According to r²SCAN+rVV10, the band of the Si-N stretch of N bonded to two C and Si (mixed with the skeletal bend at Si bonded to two C, N and O; skeletal bend at N bonded to two C and Si; one mode per cell) at the reacting site after the step O-H* + SiMe3(NC4H8) → O-SiMe2(NC4H8)* + CH4 on OH-terminated amorphous SiO₂ (4.1 OH nm⁻²) (1.5 nm² surface cell) (remark: not checked against measurements; one small patch, and a learned potential made the glass; the product may have lower forms; less sure, as it couples to atoms that were held) has an infrared intensity per cell for polarization perpendicular to the surface of 6.0 km/mol.